Calculated properties

ZnAl4O7 (C2/c) by r2SCAN meta-GGA -> largest phonon frequency in the Brillouin zone 975 1/cm, maximum longitudinal phonon frequency at the Gamma point 975 1/cm, average phonon wavenumber 465 1/cm, Debye temperature from the mean phonon frequency 893 K, largest phonon band gap 0 1/cm, ZPVE 86.5 meV/atom
alpha-Hf2O(PO4)2 (C2/m) by r2SCAN meta-GGA -> largest phonon frequency in the Brillouin zone 1265 1/cm, maximum longitudinal phonon frequency at the Gamma point 1264 1/cm, average phonon wavenumber 482 1/cm, Debye temperature from the mean phonon frequency 925 K, largest phonon band gap 220 1/cm, ZPVE 89.7 meV/atom
KNaSmNbO5 (P4/nmm) by r2SCAN meta-GGA -> largest phonon frequency in the Brillouin zone 845 1/cm, maximum longitudinal phonon frequency at the Gamma point 845 1/cm, average phonon wavenumber 311 1/cm, Debye temperature from the mean phonon frequency 597 K, largest phonon band gap 40 1/cm, ZPVE 57.9 meV/atom
LaSeF (P63/mmc) by r2SCAN meta-GGA -> largest phonon frequency in the Brillouin zone 365 1/cm, maximum longitudinal phonon frequency at the Gamma point 365 1/cm, average phonon wavenumber 170 1/cm, Debye temperature from the mean phonon frequency 325 K, largest phonon band gap 41 1/cm, ZPVE 31.5 meV/atom
SrAgF5 (C2/c) by r2SCAN meta-GGA -> largest phonon frequency in the Brillouin zone 563 1/cm, maximum longitudinal phonon frequency at the Gamma point 562 1/cm, average phonon wavenumber 222 1/cm, Debye temperature from the mean phonon frequency 425 K, largest phonon band gap 41 1/cm, ZPVE 41.2 meV/atom
LaAuO (P4/nmm) by r2SCAN meta-GGA -> largest phonon frequency in the Brillouin zone 533 1/cm, maximum longitudinal phonon frequency at the Gamma point 532 1/cm, average phonon wavenumber 183 1/cm, Debye temperature from the mean phonon frequency 352 K, largest phonon band gap 70 1/cm, ZPVE 34.1 meV/atom
K4BeAs2 (R-3m) by r2SCAN+rVV10 -> largest phonon frequency in the Brillouin zone 810 1/cm, maximum longitudinal phonon frequency at the Gamma point 810 1/cm, average phonon wavenumber 156 1/cm, Debye temperature from the mean phonon frequency 298 K, largest phonon band gap 462 1/cm, ZPVE 28.9 meV/atom
LiSrBi (Pnma) by r2SCAN+rVV10 -> largest phonon frequency in the Brillouin zone 337 1/cm, maximum longitudinal phonon frequency at the Gamma point 331 1/cm, average phonon wavenumber 150 1/cm, Debye temperature from the mean phonon frequency 288 K, largest phonon band gap 74 1/cm, ZPVE 27.9 meV/atom
Ba4MgSi2N6 (Fddd) by r2SCAN meta-GGA -> largest phonon frequency in the Brillouin zone 885 1/cm, maximum longitudinal phonon frequency at the Gamma point 885 1/cm, average phonon wavenumber 342 1/cm, Debye temperature from the mean phonon frequency 655 K, largest phonon band gap 79 1/cm, ZPVE 63.5 meV/atom
KTl2Zn2F7 (I4/mmm) by r2SCAN meta-GGA -> largest phonon frequency in the Brillouin zone 513 1/cm, maximum longitudinal phonon frequency at the Gamma point 479 1/cm
Ni(H2PO4)2·2H2O (P2_1/c) by r2SCAN+U+rVV10 -> largest phonon frequency in the Brillouin zone 3418 1/cm, maximum longitudinal phonon frequency at the Gamma point 3418 1/cm, average phonon wavenumber 934 1/cm, Debye temperature from the mean phonon frequency 1792 K, largest phonon band gap 1078 1/cm, ZPVE 173.7 meV/atom
In3AsSe3 (Pmn2_1) by r2SCAN+rVV10 -> largest phonon frequency in the Brillouin zone 251 1/cm, maximum longitudinal phonon frequency at the Gamma point 251 1/cm, average phonon wavenumber 136 1/cm, Debye temperature from the mean phonon frequency 261 K, largest phonon band gap 0 1/cm, ZPVE 25.3 meV/atom
CaV3O7 (Pnma) by r2SCAN+U -> largest phonon frequency in the Brillouin zone 1072 1/cm, maximum longitudinal phonon frequency at the Gamma point 1069 1/cm, average phonon wavenumber 402 1/cm, Debye temperature from the mean phonon frequency 771 K, largest phonon band gap 231 1/cm, ZPVE 74.7 meV/atom
GeTeSe (P1) by r2SCAN+rVV10 -> largest phonon frequency in the Brillouin zone 297 1/cm, maximum longitudinal phonon frequency at the Gamma point 296 1/cm, average phonon wavenumber 137 1/cm, Debye temperature from the mean phonon frequency 262 K, largest phonon band gap 23 1/cm, ZPVE 25.4 meV/atom
Al2TiO5 (Cmc2_1) by r2SCAN meta-GGA -> largest phonon frequency in the Brillouin zone 943 1/cm, maximum longitudinal phonon frequency at the Gamma point 943 1/cm, average phonon wavenumber 452 1/cm, Debye temperature from the mean phonon frequency 867 K, largest phonon band gap 0 1/cm, ZPVE 84.1 meV/atom
Zn2GeAs4 (Pnma) by r2SCAN meta-GGA -> largest phonon frequency in the Brillouin zone 287 1/cm, average phonon wavenumber 163 1/cm, Debye temperature from the mean phonon frequency 313 K, largest phonon band gap 10 1/cm, ZPVE 30.4 meV/atom, cv at 298 K 0.327 kJ/(kg K)
SnSO4 (Pnma) by r2SCAN+rVV10 -> largest phonon frequency in the Brillouin zone 1245 1/cm, maximum longitudinal phonon frequency at the Gamma point 1245 1/cm, average phonon wavenumber 455 1/cm, Debye temperature from the mean phonon frequency 873 K, largest phonon band gap 311 1/cm, ZPVE 84.6 meV/atom
CsLiSO3·2H2O (Cm) by r2SCAN meta-GGA -> largest phonon frequency in the Brillouin zone 3464 1/cm, maximum longitudinal phonon frequency at the Gamma point 3464 1/cm, average phonon wavenumber 814 1/cm, Debye temperature from the mean phonon frequency 1562 K, largest phonon band gap 1602 1/cm, ZPVE 151.4 meV/atom
FeAlO(PO4) (P21/c) by r2SCAN+U -> largest phonon frequency in the Brillouin zone 1217 1/cm, maximum longitudinal phonon frequency at the Gamma point 1215 1/cm, average phonon wavenumber 492 1/cm, Debye temperature from the mean phonon frequency 945 K, largest phonon band gap 93 1/cm, ZPVE 91.6 meV/atom
Ho(TeO3)Cl (Pnma) by r2SCAN meta-GGA -> largest phonon frequency in the Brillouin zone 852 1/cm, maximum longitudinal phonon frequency at the Gamma point 852 1/cm, average phonon wavenumber 289 1/cm, Debye temperature from the mean phonon frequency 555 K, largest phonon band gap 133 1/cm, ZPVE 53.8 meV/atom
KLaSiS4 (P2_1) by r2SCAN+rVV10 -> largest phonon frequency in the Brillouin zone 595 1/cm, maximum longitudinal phonon frequency at the Gamma point 594 1/cm, average phonon wavenumber 221 1/cm, Debye temperature from the mean phonon frequency 423 K, largest phonon band gap 105 1/cm, ZPVE 41.0 meV/atom
LiTlO2 (I4_1/amd) by r2SCAN meta-GGA -> largest phonon frequency in the Brillouin zone 553 1/cm, maximum longitudinal phonon frequency at the Gamma point 552 1/cm, average phonon wavenumber 237 1/cm, Debye temperature from the mean phonon frequency 454 K, largest phonon band gap 0 1/cm, ZPVE 44.0 meV/atom
Ba2Pt (R-3m) by r2SCAN+rVV10 -> largest phonon frequency in the Brillouin zone 108 1/cm, average phonon wavenumber 70 1/cm, Debye temperature from the mean phonon frequency 135 K, largest phonon band gap 0 1/cm, ZPVE 13.1 meV/atom, cv at 298 K 0.158 kJ/(kg K)
ZnMnF4 (P21/c) by r2SCAN+U -> largest phonon frequency in the Brillouin zone 503 1/cm, average phonon wavenumber 247 1/cm, Debye temperature from the mean phonon frequency 475 K, largest phonon band gap 0 1/cm, ZPVE 46.0 meV/atom, cv at 298 K 0.665 kJ/(kg K)